Computed values

tetragonal Nb2Mn [No. 140] was studied in PBEsol+SOC, where its magnetization M equals 0.28 Bohr magnetons per atom.
rhombohedral ordered Cd0.8Zn0.2Se0.4Te0.6 [No. 160] was studied in SG4, where its formation enthalpy equals -0.38 eV atom⁻¹.
Ti2Ge5C7 [R3m] was studied in PET-OMat-S+D3(BJ) (machine-learned potential), where its c44 equals 59.30 GPa, its νH equals 0.270, its longitudinal sound speed in the polycrystalline material equals 7.418 km s⁻¹, its polycrystalline transverse sound velocity equals 4.165 km s⁻¹ and its Debye temperature from elastic constants equals 597.9 K.
Within GAM, rhombohedral BeZn3TeS3 [No. 160] is found to have an effective mass of electrons of 0.24 m_0.
CaSc2SnO6 [R3] was studied in DD-r2SCANH, where its theoretical E_gap equals 6.46 eV.
Within DFT (r2SCAN), monoclinic Sr2PbSnO6 [No. 14] is found to have a lowest q = 0 optical phonon frequency ν_opt (minus sign if imaginary) of 83.18 cm⁻¹.
orthorhombic VWCu2 [No. 65] (lattice fixed to that of VWIr2) was studied in DFT (r2SCAN), where its dimensionless electron–phonon coupling λel-ph equals 0.771 and its mean free path of electrons at 300 K equals 2.842 nm.
Within r2SCAN+D3(BJ), trirutile ZnTa2O6 (+3% strain applied along the [001] axis) is found to have a mean electronic dielectric constant ε∞ of 5.157, a long-wavelength refractive index n∞ averaged over polarisation directions of 2.271 and a birefringence (ne − no) of 0.092.
Within DFT (r2SCAN), orthorhombic TiMoGe2Si2 [No. 38] (+1% strain applied along the [001] axis) (remark: without LO-TO splitting) is found to have a highest optical phonon frequency at Γ of 336 cm⁻¹.
Within MACE-MPA-0 (machine-learned potential), cubic Ti3TaC [No. 221] is found to have a lowest q = 0 optical phonon frequency ν_opt (minus sign if imaginary) of -52.55 cm⁻¹.
Within r2SCAN+SOC, orthorhombic PtNiSi2 [No. 26] is found to have a D(E) averaged from about 0.2 eV below to about 0.2 eV above EF of 0.222 states/eV per atom.
Within DFT (r2SCAN), Pt2Mo-type MoNi2 [Immm] is found to have a lattice parameter a of 2.595 Å, a b-axis length of 3.642 Å, a unit-cell edge length c of 7.644 Å, a density of 9.808 g/cc and a mean nearest-neighbour distance of 2.525 Å.
CaCdSi [P4/nmm] (on the lattice of CaMgSi) was studied in DFT (r2SCAN), where its mean nearest-neighbour distance equals 2.897 Å and its mean distance d_avg of the 12 nearest atoms from the Cd site equals 3.064 Å.
Within hybrid DFT (HSE06), Ba2PtO4 [Cmmm] is found to have a theoretical E_gap of 1.98 eV.
Ti2MoTe6 [C2/m] was studied in r2SCAN+rVV10, where its density equals 6.554 g/cc, its mean nearest-neighbour distance equals 2.727 Å, its lattice parameter a equals 17.50 Å, its b-axis length equals 3.653 Å, its unit-cell edge length c equals 8.147 Å and its β (conventional cell) equals 111.3 °.
cubic MgYPd4 [No. 216] was studied in DFT-LDA, where its mean atomic volume equals 16.9 Å³/atom.
Within MS2, tetragonal CaNiCuSi2 [No. 119] is found to have a D(E) averaged from about 0.2 eV below to about 0.2 eV above EF of 0.484 states/eV per atom.
Within DFT-LDA, triclinic Ag2ZnSiSe3S [No. 1] is found to have an effective mass of electrons of 0.13 m_0.
tetragonal ordered Sc0.2Ga0.8N [No. 119] was studied in hybrid DFT (HSE06), where its effective mass of electrons equals 0.23 m_0.
Within SevenNet-l3i5 (machine-learned potential), orthorhombic PNbO4 [No. 63] (remark: doubtful: it relaxed to a cell whose proportions differ from the given one's by over 8%) is found to have a mean atomic volume of 18.9 Å³/atom.
ZnHgO2 [C2/c] (-1.5% biaxial strain in the (001) plane) was studied in DFT (r2SCAN), where its lattice parameter a equals 12.38 Å, its b-axis length equals 3.096 Å, its unit-cell edge length c equals 5.775 Å, its density equals 9.452 g/cc, its mean nearest-neighbour distance equals 2.020 Å and its distance from mercury to the closest atom in its first coordination shell equals 2.008 Å.
orthorhombic ordered Hf0.5Ti0.5GeO4 [No. 44] was studied in HSE12, where its theoretical E_gap equals 3.97 eV.
Within DFT (r2SCAN), orthorhombic Ti2CN [No. 58] is found to have an intrinsic resistivity at 300 K of 52.6 μΩ cm.
orthorhombic V2Ni2PtPd [No. 25] (-1.5% isotropic strain within the (100) plane) was studied in hybrid DFT (HSE06), where its mean atomic volume equals 12.5 Å³/atom.